Within r2SCAN+SOC, hexagonal YTaN2 (P63/mmc, hexagonal) (remark: doubtful: it includes the strain energy of another functional's geometry) is found to have an energy of formation of -1.64 eV per atom.
The (001) surface plane of orthorhombic Au5Ag6Ga (Immm, orthorhombic) (17.9 Å thick) was studied in r2SCAN, where its surface energy equals 1.00 J/m².
Within N12, the point defect P_{N} (site 2 of 4) in monoclinic YScN2 (P2/m, monoclinic) (sublattice concentration 1/12) (remark: doubtful: it includes the strain energy of another functional's geometry) is found to have a substitution energy of 1.90 eV.
The (110) surface plane of L21 TaCo2Al (4.2 Å thick) was studied in HSE06, where its density of states within about 0.2 eV of the Fermi level equals 0.218 states/eV per atom, its spin polarisation near the Fermi level equals -70.02 % and its largest spin moment on one atom equals 1.566 μB.
Within PBEsol, the (100) surface plane of monoclinic Ag2Ga2SSe3 (C2, monoclinic) (5.4 Å thick) is found to have an electron affinity of 4.67 eV.
Within r2SCAN, La2Ni2Ga (Cmmm) is found to have a volume of 21.5 Å³ per atom.
Within r2SCAN, cubic Mn4IrPt3Sn4 (P-43m, cubic) is found to have a Poisson's ratio (Hill average) of 0.379, a longitudinal speed of sound in a polycrystal of 3.900 km/s, a transverse speed of sound in a polycrystal of 1.719 km/s and an elastic Debye temperature of 213.6 K.
CuSO4 (P-42c) was studied in PBEsol+DMFT, where its largest lasting moment of a d shell in the paramagnet equals 0.957 μB and its largest instantaneous moment of a d shell equals 0.983 μB.
CaSnSe2 (P4/mmm) was studied in PET-MAD-S 1.6+D3(BJ) (machine-learned potential), where its bulk modulus equals 55 GPa.
monoclinic PbCdSn2Se2S2 (C2/m, monoclinic) was studied in PET-MAD-S 1.6 (machine-learned potential), where its elastic Debye temperature equals 212.0 K.
The point defect O_{S} (5-fold site) in monoclinic Na2GeS3 (P21/c, monoclinic) (sublattice concentration 1/12) was studied in HSE06, where its substitution energy equals -1.05 eV.
tetragonal TiPt2Al (P4/mmm, tetragonal) was studied in r2SCAN, where its density of states within about 0.2 eV of the Fermi level equals 0.660 states/eV per atom and its mean Fermi velocity equals 3.716 10⁵ m/s.
Within PET-OMat-S (machine-learned potential), the point defect Zn_{Co} in cubic HfIrCoIn (F-43m, cubic) (sublattice concentration 1/8) is found to have a substitution energy of 0.50 eV.
Ta2CN (P-6m2) was studied in PET-OMAD-S (machine-learned potential), where its energy of formation equals -0.85 eV per atom.
FeIr7 (Fm-3m) was studied in PBEsol, where its density of states within about 0.4 eV of the Fermi level equals 0.955 states/eV per atom and its largest spin moment on one atom equals 2.655 μB.
monoclinic CoPdNi4 (C2/m, monoclinic) was studied in HSEsol, where its net moment equals 0.97 μB per atom.
Within PBEsol, the point defect V_{Hf}[0] (next to 4 C and 2 N) in orthorhombic Hf2Ta2C3N (Pmmm, orthorhombic) (32-atom supercell, referenced to the pure elements) is found to have a defect formation energy of 5.82 eV.
A neutral Ge-on-Mo antisite (next to 10 Si) in W2Mo2GeSi7 (P4mm) (48-atom cell, from the pure elements) was studied in r2SCAN+SOC (remark: doubtful: it includes the strain energy of another functional's geometry), where its defect formation energy equals 6.56 eV.
Within HSE06, a neutral Zn vacancy (site 3 of 3) in Hf6CuZn5 (C2/m) (24-atom cell, from the pure elements) (remark: doubtful: it includes the strain energy of another functional's geometry) is found to have a defect formation energy of 1.99 eV.
Within PET-OMat-S (machine-learned potential), orthorhombic Ba4Pd8As4Bi3Sb (Amm2, orthorhombic) is found to have an energy of formation of -0.70 eV per atom.
The point defect Ge_{In} in orthorhombic Sc3InO2 (Pmmn, orthorhombic) (sublattice concentration 1/4) was studied in PBEsol, where its density of states within about 0.4 eV of the Fermi level equals 0.417 states/eV per atom.
orthorhombic TiCuB (Cmcm, orthorhombic) was studied in LDA, where its density of states within about 0.4 eV of the Fermi level equals 0.327 states/eV per atom.
The point defect V_{Ga}[0] (8-fold site) in rhombohedral Ru3PtGa4 (R-3m, rhombohedral) (32-atom simulation cell) was studied in r2SCAN (remark: doubtful: the average over energy may be far from the value at the Fermi level itself, and can even change the other way), where its density of states within about 0.4 eV of the Fermi level equals 0.571 states/eV per atom.
Within r2SCANh, Ag4Ga4Se7S (P1) (remark: doubtful: it includes the strain energy of another functional's geometry) is found to have an energy of mixing from AgGaS2 and AgGaSe2 in the Pna21 structure of 1.436 meV/atom.